{"formula": "2D GeSe (monolayer, SnS prototype)", "case": "with -2% strain applied along zigzag at constant armchair lattice parameter, initialized polar and then relaxed", "xc": "r2SCAN+rVV10", "remark": "not checked against measurements", "armchair lattice constant [Å]": 4.616, "a_zigzag [Å]": 3.697, "vertical distance between the topmost and bottommost atoms [Å]": 2.59, "off-centre shift of the cations in the armchair direction [Å]": 0.566, "armchair component of the 2D stress (tension taken as positive) [N/m]": -0.46, "σ_2D along the zigzag direction (tensile > 0) [N/m]": -1.04}